Simulation summary

According to RPBE on rescaled r2SCAN geometries, a free-standing 0.43 nm thick (10-11) film of NbSi2 (space group P6222) (11 atomic layers, both faces Si-terminated and cut 0.67 Å above the next Si layer) (remark: not checked against measurements; the relaxation wasn't fully converged) has a per-atom excess energy E_exc vs. bulk (0 K, extra atoms vs. diamond Si) of 0.748 eV per atom and a surface energy per nominal area at 0 K (excess atoms referenced to diamond-cubic Si) of 1.73 J m-2.